According to RPBE, tin(IV) nitride (I4̄3d, cubic) (remark: doubtful: it includes the strain energy of another functional's geometry) has an energy per atom referenced to the P63/m structure of 36.12 meV/atom.

At the rev-vdW-DF2 level, the tin arsenide Sn₃As₄ (I4̄3d, cubic) shows an energy per atom referenced to the P63/m structure of -69.00 meV/atom.

According to PBEsol, willemite-II trisilicon tetranitride (remark: doubtful: it includes the strain energy of another functional's geometry) has an energy per atom referenced to the P63/m structure of 66.10 meV/atom.

According to rev-vdW-DF2, germanium(IV) nitride (I4̄3d, cubic) has an energy per atom referenced to the P63/m structure of 41.76 meV/atom.

At the SevenNet-0 (machine-learned potential) level, Ge3As4 (I-43d) shows an energy per atom referenced to the P63/m structure of -73.54 meV/atom.